Simulation summary

- amorphous In-Ga-Zn oxide (In:Ga:Zn = 1:1:2), Zn atom (bonded to 3 O; 3.24 Å from the defect) at an O vacancy holding one H (charge -1; as H on metal; the missing O was bonded to 2 Ga and 1 Zn; nearest metals Ga at 1.6 Å, Zn at 2.0 Å, In at 3.0 Å, Zn at 3.2 Å and Zn at 3.4 Å): r²SCAN (remark: not checked against measurements; a learned potential made the glass; it may ionize in a larger cell; metals trap two of the electrons, and in HSE06 such forms are almost never as stable as charge +1; includes a lasting rearrangement of the glass; without the cell's charged background, about 0.2 eV higher per unit of positive charge; with the core hole its sign may differ) initial-state Zn 1s core-level binding energy shift relative to the Zn average in the defect-free film 0.80 eV, initial-state zinc 1s core-electron binding energy minus that of the same atom without the defect 0.00 eV